Computed values

| formula | space group | system | method | net spin magnetic moment per cell [μB] | highest spin moment of any atom [μB] |
|---|---|---|---|---|---|
| GaAl4N5 | Cm | neutral N-on-Al antisite (site 1 of 4), 50-atom cell | r2SCAN+D3(BJ) | 2 | 0.676 |
| monoclinic Cs₂K₂OsO₄ | C2/m | antimony replacing osmium, 1 in 4 | r2SCAN+D3(BJ)-ATM | 7 | 0.957 |